Simulation summary

With DFT-r2SCAN, we obtain for ScCrRh2 (P4/mmm) a mean Bader basin volume (Sc) of 9.5 Å³, a mean Bader basin volume (Cr) of 11.5 Å³ and a mean Bader basin volume (Rh) of 19.9 Å³.

With DFT-r2SCAN, we obtain for Ho2Rh3Sn5 (Cmc21, orthorhombic) a formation energy of -0.75 eV/atom.